W2PtPd3, (110)-oriented slab, ~9 Å thick, indexed on the ordered crystal's axes by optB86b-vdW => work function 5.3 eV
ZrPdAs (P31m, No. 157), aluminum dopant on an arsenic site (next to 3 Pd and 6 Zr), sublattice concentration 1/9 by PBEsol (remark: doubtful: the average over energy may be far from the value at the Fermi level itself, and can even change the other way) => density of states N(E) averaged over approximately E_F ± 0.4 eV 0.567 states/eV per atom